Simulation summary

| crystal | symmetry | functional | photon energy hν at the 1 per micron onset of direct absorption [eV] | calculated absorption edge offset above Eg [eV] | photon energy hν at the 10 per micron onset of direct absorption [eV] | direct contribution to the absorption coefficient at 589 nm [per μm] | ideal solar cell efficiency for a 0.5 μm thick absorber with direct absorption only [%] |
|---|---|---|---|---|---|---|---|
| Tl2AgCaBr5 | Cmc2_1 | r2SCAN+rVV10 shifted to the HSE06 gap | 3.87 | 0.28 | 4.32 | 0.00 | 0.2 |
| CsPtIO6 | P312 | r2SCAN shifted to the HSE06 gap | 3.90 | 0.09 | 4.34 | 0.00 | 0.1 |
| C7H7NO5U | P-1 | r2SCAN+rVV10 shifted to the HSE06 gap | 3.94 | 0.10 | 4.80 | 0.00 | 0.1 |
| K2Ti(O2)F4·H2O | P21/c | r2SCAN shifted to the HSE06 gap | 4.52 | 0.01 | 4.56 | 0.00 | 0.0 |
| Na2Se2O7 | P-1 | r2SCAN shifted to the HSE06 gap | 5.67 | 0.51 | 6.23 | 0.00 | 0.0 |
| K5HCl4 | R-3m | r2SCAN+rVV10 shifted to the HSE06 gap | 5.38 | 0.69 | 5.45 | 0.00 | 0.0 |
| CsZn4Sb3O12 | R3 | r2SCAN shifted to the HSE06 gap | 3.77 | 0.24 | 4.78 | 0.00 | 0.3 |
| MnI2·2H2O | C2/m | r2SCAN+U+rVV10 shifted to the HSE06 gap | 4.52 | 0.26 | 5.03 | 0.00 | 0.0 |
| cebaite-(Ce) (Ba3Ce2(CO3)5F2) | - | r2SCAN+U shifted to the HSE06 gap | 6.55 | 1.84 | 8.59 | 0.00 | 0.0 |
| Na2MnGa2O6 | C2/m | r2SCAN+U shifted to the HSE06 gap | 4.44 | 0.23 | 4.57 | 0.00 | 0.0 |
| C14H14CdN4S2 | P21/c | r2SCAN+rVV10 shifted to the HSE06 gap | 4.51 | 0.02 | 5.31 | 0.00 | 0.0 |
| Na2ScMoO4 | P2/m | r2SCAN+U shifted to the HSE06 gap | 3.40 | 0.14 | 3.64 | 0.00 | 1.7 |
| ordered KI0.2Br0.8 | I4/mmm | r2SCAN+rVV10 shifted to the HSE06 gap | 5.39 | 0.26 | 6.17 | 0.00 | 0.0 |
| C12H12Br2CdN2O2 | P-1 | r2SCAN+rVV10 shifted to the HSE06 gap | 3.72 | 0.25 | 3.85 | 0.00 | 0.5 |
| KAuF6 | R-3m | r2SCAN shifted to the HSE06 gap | 4.65 | 0.30 | 5.64 | 0.00 | 0.0 |
| C28H16Cd2N4O8 | P-1 | r2SCAN+rVV10 shifted to the HSE06 gap | 3.58 | 0.11 | 3.93 | 0.00 | 0.6 |